First-principles data

Compound & Symmetry & System & Method & Remark & Result \\
\hline
AuNi$_2$Si & P4/mmm & - & DFT-HSE06 & - & lowest q = 0 optical phonon frequency ν$_{opt}$ (minus sign if imaginary) -36.39 1/cm \\
Ag2CrO2 & P-3m1 & - & DFT-PBEsol & - & lowest q = 0 optical phonon frequency ν$_{opt}$ (minus sign if imaginary) 50.94 1/cm \\
NaGaO2 & R-3m & +3% biaxial strain in the (0001) plane & DFT-HSE06 & - & lowest q = 0 optical phonon frequency ν$_{opt}$ (minus sign if imaginary) 160.8 1/cm \\
H$_4$MgPt & Immm & - & DFT-PBEsol & - & lowest q = 0 optical phonon frequency ν$_{opt}$ (minus sign if imaginary) 85.20 1/cm \\
Au$_2$CoCuSn$_2$ & Immm & +1.5% uniaxial strain along [100], other dimensions held & DFT-PBEsol & not the ground state & lowest q = 0 optical phonon frequency ν$_{opt}$ (minus sign if imaginary) 55.06 1/cm \\
C$_2$SSeY$_4$ & P$\bar{6}$m2 & - & DFT-PBEsol & - & lowest q = 0 optical phonon frequency ν$_{opt}$ (minus sign if imaginary) 67.17 1/cm \\
AlGa$_5$P$_3$Sb$_3$ & P3m1 & - & DFT-r2SCAN & - & lowest q = 0 optical phonon frequency ν$_{opt}$ (minus sign if imaginary) 35.44 1/cm; Tr(κ$_L$)/3 at 300 K 16.66 W m⁻¹ K⁻¹; lattice thermal conductivity κ$_⊥$ (normal to c) at 300 K 20.83 W m⁻¹ K⁻¹; average lattice thermal conductivity of the isotopically pure crystal at 300 K 16.97 W m⁻¹ K⁻¹ \\
CGaHfTa & P$\bar{3}$m1 & - & DFT-PBEsol & - & lowest q = 0 optical phonon frequency ν$_{opt}$ (minus sign if imaginary) 58.33 1/cm; 300 K lattice-scattering resistivity in the basal plane 28.49 micro-ohm cm; c-axis electron-phonon resistivity at 300 K 38.57 micro-ohm cm; e-ph coupling constant 0.296; mean free path l$_e$ of conduction electrons at 300 K 8.445 nm \\